Computed values

α-Si₃N₄ (P31c), Ta dopant on a Si site (TaSi), 6c Wyckoff site, 4 N neighbors, mean distance 1.74 Å
functional: hybrid DFT (HSE06)
remark: spin-orbit coupling matters here, and is left out; less sure for a partly filled d or f shell; the host's gap may be too narrow; this method missed its lab check
transition level above valence band (+1/0): 3.45 eV
transition level below conduction band (+1/0): 2.69 eV
transition level above valence band (0/-1): 4.46 eV
transition level below conduction band (0/-1): 1.67 eV
transition level above valence band (-1/-3): 5.31 eV
transition level below conduction band (-1/-3): 0.82 eV